Computed values

With r²SCAN, we obtain for cubic Mn4N in Pm-3m (+3% biaxial strain in the (110) plane) (remark: doubtful) an orbital magnetic moment of the most magnetic element of 0.002 Bohr magnetons, a strain-induced change in total energy of 14.89 meV atom⁻¹ and an average in-plane normal stress (+ tensile, − compressive) of 6.162 GPa.
With TM, we obtain for rhombohedral AsSb2Se4 in R-3m (remark: doubtful: it includes the strain energy of another functional's geometry) a heat of formation of -0.12 eV atom⁻¹.
Calculations on monoclinic RbLi3Ga4H4 in Pm with GGA-PBEsol yield a heat of formation of -0.19 eV atom⁻¹.
Calculations on orthorhombic LaNi2AsN in Cmcm (+3% shear strain between [001] and [010]) with r²SCAN yield a mean NN distance of 2.158 angstrom, a minimum distance from Ni to its nearest neighbors of 1.954 angstrom and a longest Ni–neighbour distance in the first coordination sphere of 1.957 angstrom.
With GGA-PBEsol, we obtain for Cr4CP3 in C2 (at 8 GPa) a theoretical band gap Eg of 0.00 eV.
Calculations on Ni6TeSe7 in Cm (on the lattice of Pd6TeSe7) with r2SCAN+rVV10 yield a mean NN distance of 2.402 angstrom and a mean distance d_avg of the 6 nearest atoms from the Ni site of 2.459 angstrom.
With r²SCAN, we obtain for hexagonal BaHOBr in P63mc a mass density of 4.103 g/cm³, a mean NN distance of 1.925 angstrom, a cell parameter a of 4.471 angstrom, a lattice parameter c of 10.96 angstrom and a mean distance d_avg of the 3 nearest atoms from the Ba site of 2.665 angstrom.
With SevenNet-l3i5 (machine-learned potential), we obtain for TmCd3 in Pm-3m a bulk modulus B0 of 58 GPa.
Calculations on rhombohedral PtAuAg2 in R-3m (+2.4% uniaxial strain along [0001]) with GGA-PBEsol yield a mean atomic volume of 16.3 Å^3/atom.
With MACE-MPA-0 (machine-learned potential), we obtain for orthorhombic Hf2TiO5 in Cmc21 (at 6 GPa) a mean atomic volume of 12.8 Å^3/atom.
With GGA-PBEsol, we obtain for orthorhombic CdZn4S2Se3 in Imm2 a CBM effective mass of 0.11 m₀.
With r²SCAN, we obtain for trigonal Na2ThSb2 in P-3m1 an elastic stiffness c33 of 52.78 GPa, an elastic stiffness c44 of 22.47 GPa, a VRH Poisson's ratio of 0.256, a polycrystalline longitudinal sound velocity of 3.507 km/s, a speed of sound (shear waves, polycrystal) of 2.009 km/s and a Debye temperature from elastic constants of 209.8 K.